crystal  system  functional  remark  result
amorphous Ta2O5 with 4.7 OH per 100 Å² of surface  reaction O-H* + Ru(EtCp)(NC4H4) → O-Ru(EtCp)* + pyrrole (Ru(EtCp)(NC4H4) = (ethylcyclopentadienyl)(pyrrolyl)ruthenium), 1.27 nm² cell  r2SCAN+rVV10  one patch of a glass that a learned potential made; the slab has a lower form  length of the new Ru-O bond in the product 2.17 angstrom
hydroxylated α-cristobalite SiO2(101) with 4.9 single silanols per nm²  reaction O-Ru(EtCp)* + H2O → O-Ru(OH)* + EtCpH (co-reactant's ligand exchange; following O-H* + Ru(EtCp)(dmpd) → O-Ru(EtCp)* + Hdmpd; the grafted Ru is bonded to one O and one OH of the surface; dmpd = 2,4-dimethylpentadienyl), 1.63 nm² cell  r2SCAN+rVV10  -  Ru-O bond length of the newly formed bond in the product 1.92 angstrom; H-O bond length of the newly formed bond in the product 0.97 angstrom
Cu2O(100) with 5.6 bridging OH per nm² (a model of copper's native oxide)  reaction O-H* + RuCpEt(CO)2 → O-Ru(C5H5)(CO)2* + C2H6 (RuCpEt(CO)2 = dicarbonyl(cyclopentadienyl)(ethyl)ruthenium), 1.43 nm² cell  r2SCAN+rVV10  -  length of the new Ru-O bond in the product 2.07 angstrom